Simulation summary

Within HSE06, a Si vacancy near the interface of SiO2 on the polar faces of 4H-SiC (model 3) (5.8 Å into the 4H-SiC from interface 1, the Si face, (0001), of 4H-SiC against SiO2, at a site bonded to 4 C) (remark: one site in one model; the defect moves or rebonds away from this site; includes a wider rearrangement of the stack; this method missed its lab check) is found to have a vertical level above valence band of 4H-SiC (charge +2 to +1) of 1.69 eV, a relaxation energy after the vertical transition (charge +2 to +1) of 0.36 eV, a vertical level above valence band of 4H-SiC (charge +1 to +2) of 0.96 eV, a relaxation energy after the vertical transition (charge +1 to +2) of 0.38 eV and a mass-weighted displacement ΔQ between the charge states (+2/+1) of 0.8 amu^½ Å.